Crystal; Symmetry; Functional; Result
Ag1 Al1 Ba2; P2₁/m; r2SCAN; "real relative permittivity (n² − k²) at 633 nm -1.8; Im(ε) at 633 nm 15"
Ca6 Ni2 Sr1; Immm; r2SCAN; resistivity × MFP, worst axis 35.8 ×10⁻¹⁶ Ω m²
F6 H1 Ru1 Tl1; P1; HSE06; calculated direct band gap 2.69 eV
Cl8 Rb3 Tl3 Zn1; R3̄m; r2SCAN+rVV10; E_form -1.6 eV atom⁻¹
Ge3 Pt4 Ti1 Y2; P4̄m2; r2SCAN; "yttrium 4d density of states at the Fermi energy per eV per yttrium atom 0.90; titanium 3d density of states at the Fermi energy per eV per titanium atom 1.38; platinum 5d density of states at the Fermi energy per eV per platinum atom 0.49; germanium 4s density of states at the Fermi energy per eV per germanium atom 0.025; germanium 4p density of states at the Fermi energy per eV per germanium atom 0.46"
C1 Ga1 Ti3; Pmmn; r2SCAN; "titanium 3d density of states at the Fermi energy per eV per titanium atom 0.68; gallium 4s density of states at the Fermi energy per eV per gallium atom 0.013; gallium 4p density of states at the Fermi energy per eV per gallium atom 0.16; carbon 2p density of states at the Fermi energy per eV per carbon atom 0.070"
Se4 Ta4 Te4 Zn1; F4̄3m; r2SCAN+rVV10; E_form -0.7 eV atom⁻¹
Fe1 Ir1 Rh1 V1; I4̄m2; r2SCAN; "V-site μ_spin magnitude (incl. SOC) 0.98 μ_B; Fe-site μ_spin magnitude (incl. SOC) 3.11 μ_B"
Na2InNp3Te6; C2/m; r2SCAN+rVV10; "closest Np–Te contact distance 3.14 Å; closest Na–Te contact distance 3.27 Å; closest In–Te contact distance 3.30 Å"
C7H6MnN4O2; P21/c; r2SCAN+rVV10; "m* of holes at 6° from the normal to (100) 1.4 mₑ; m* of holes at 6° from the c-axis 8.4 mₑ; hole effective mass along the b axis 25 mₑ"
Ag5 Au1 In2; Pbam; r2SCAN; "mean atoms-in-molecules (AIM) charge on Ag -0.09 e; mean atoms-in-molecules (AIM) charge on Au -0.63 e; mean atoms-in-molecules (AIM) charge on In 0.53 e"
Am1 O6 Ra2 W1; Fm3̄m; r2SCAN+U; "O quadrupolar coupling magnitude 0.324 MHz; O NQR frequency ν_NQR (highest line) 0.097 MHz"
Sc(NO3)3·5H2O; P-1; r2SCAN+rVV10 shifted to the HSE06 gap; "n (λ = 589 nm, E at 33° to b) 1.52; RI at 589 nm (vibration direction 49° from a) 1.59; refractive index n for 589 nm light polarised at 49° to the c axis 1.70"
Rb2NpO3; Cmc21; r2SCAN shifted to the HSE06 gap; "E_onset (direct absorption, α = 1/μm) 3.06 eV; calculated absorption edge offset above Eg 0.43 eV; E_onset (direct absorption, α = 10/μm) 3.23 eV; α_direct at λ = 589 nm 0.00 per μm; ideal solar cell efficiency for a 0.5 μm thick absorber with direct absorption only 3.1 %"
orthorhombic Eu₂TiO₅; -; r2SCAN shifted to the HSE06 gap; "E_onset (direct absorption, α = 1/μm) 3.46 eV; calculated absorption edge offset above Eg 0.05 eV; E_onset (direct absorption, α = 10/μm) 3.70 eV; α_direct at λ = 589 nm 0.00 per μm; ideal solar cell efficiency for a 0.5 μm thick absorber with direct absorption only 1.4 %"
B2 Mn5 V1 W2; P4/mbm; r2SCAN; "⟨V_Bader⟩(V) 9.5 Å3; ⟨V_Bader⟩(W) 14.4 Å3; ⟨V_Bader⟩(Mn) 10.5 Å3; ⟨V_Bader⟩(B) 8.2 Å3"